Simulation summary

wurtzite AlN, Al-site B paired with Al-site Y (BAl–YAl), charge 0, atom: N with 1 B at 1.47 Å, 2 Al at 1.89 Å and 1 Y at 2.21 Å, 1.5 Å from the defect by HSE06 ΔSCF on r²SCAN geometries (remark: such values missed their lab check) => change in nitrogen 1s binding energy from its perfect-crystal value 0.09 eV